Simulation summary

| formula | symmetry | case | method | remark | ¹⁷O principal hyperfine coupling constant (smallest in magnitude) [MHz] | ¹⁷O principal hyperfine coupling constant (middle by magnitude) [MHz] | principal component of A(¹⁷O) with the largest absolute value [MHz] | core spin-polarisation contribution to A_iso(¹⁷O) [MHz] |
|---|---|---|---|---|---|---|---|---|
| sapphire (aluminium oxide) | - | defect pair of Al-site Si and Al-site Zn, charge -1, spin 1/2, about C1 symmetry, nucleus: O with 1 Si at 1.74 Å and 3 Al at 1.88 to 2.09 Å, 1.74 Å from the atom with the most spin | HSE06 | this charge is never the stable one | -91.6 | -92.0 | -115 | 4.16 |
| m-zirconium oxide | - | defect pair of Zr-site La and the O vacancy, charge 0, spin 1/2, on the O site with 3 Zr at a mean 2.09 Å, about C1 symmetry, nucleus: O with 4 Zr at 2.15 to 2.33 Å, 2.15 Å from the atom with the most spin | HSE06 | - | -4.78 | -5.17 | -18.9 | 2.52 |
| monoclinic hafnium dioxide | P21/c, no. 14 | defect pair of Hf-site Ti and an O interstitial, charge -1, spin 1/2, about C1 symmetry, nucleus: O with 2 O at 2.03 to 2.30 Å and 3 Hf at 2.12 to 2.32 Å, part of the defect and with the most spin | HSE06 | this charge is never the stable one | 37.4 | 38.0 | -250 | 83.5 |
| ordered Hf0.5Zr0.5O2 | Pc, no. 7 | defect pair of Hf-site Ta and Hf-site Y, polar orthorhombic phase, Hf and Zr in alternate (001) planes, charge +1, spin 1/2, about C1 symmetry, nucleus: O with 2 Hf at 2.12 to 2.21 Å, 1 Zr at 2.28 Å and 1 O at 2.33 Å, with the most spin | HSE06 | a lower, rearranged state exists | 33.6 | 35.1 | -234 | 77.0 |